Computed values

HSE06 predicts that Ca4HfPtO8 in P2/m, #10 (remark: doubtful: it includes the strain energy of another functional's geometry) has an alloy formation enthalpy from the Pbam parent compounds Ca2PtO4 and Ca2HfO4 of 1.208 meV/atom.